TlAgF4 (space group R-3m)
functional: r²SCAN
volume: 14.4 Å³/atom

monoclinic Al1 O10 Ru2 Sr2 V1 (space group No. 5)
functional: r²SCAN
net moment: 0.00 μB/atom

orthorhombic Ag1 O5 P1 Ru1 (space group No. 62)
functional: r²SCAN+rVV10
volume: 11.9 Å³/atom

CuTaF8 (space group P21/m)
functional: r²SCAN+rVV10
calculated band gap: 1.82 eV

SiB2CS2 (space group P3m1)
functional: HSE06
calculated band gap: 2.25 eV

monoclinic Cu3 Ni1 O6 (space group No. 12)
functional: HSE06
largest atomic moment: 1.02 μB
magnetisation: 0.00 T
lead of parallel spins over the best other order: -58 meV per magnetic atom

tetragonal Ga2 Sn1 Te1(112) (space group No. 122)
functional: r²SCAN+rVV10
surface energy: 0.70 J/m2

Pt2Al3Si (space group Pn-3m)
functional: r²SCAN
net moment: 0.00 μB/atom